According to PBEsol, PdAuSnSb [P3m1, no. 156] has a θ_D^el of 203.9 K.
At the r2SCAN-L level, the ScPtGe (001) surface [Pnma, no. 62] (14.8 Å film) shows a workfunction of 3.4 eV.
At the BLYP level, neutral indium on the copper site (In_Cu) in AgCu4In [F-43m, no. 216] (24-atom cell) shows a DOS within ~0.4 eV of E_F of 0.330 states/eV per atom.
At the r2SCAN+D3(BJ)-ATM level, RbAgInCl6 [C2, no. 5] shows an atomic volume of 30 Å3/atom.